Simulation summary

phi-AgIn2 in I4/mcm, Be substituting for In, 1 in 16
functional: r²SCAN
remark: doubtful: the k-mesh, or the interpolation on it, may be too coarse
cell length a: 6.821 Å
lattice parameter c: 5.693 Å

LaAuCuGa2 in P4/nmm
functional: PBEsol
bulk elastic modulus: 100 GPa

ordered PtSSe₀.₆Te₀.₄ in No. 156, point defect I_Se (site 1 of 3), 1 out of 9
functional: MS-PBEl
remark: doubtful: it includes the strain energy of another functional's geometry
substitution energy E_sub: 0.92 eV

IrRh₂Ni₂Al₅ in No. 160, (112̄0) facet, film thickness 6.2 Å
functional: PBEsol
surface energy γ: 1.91 J m⁻²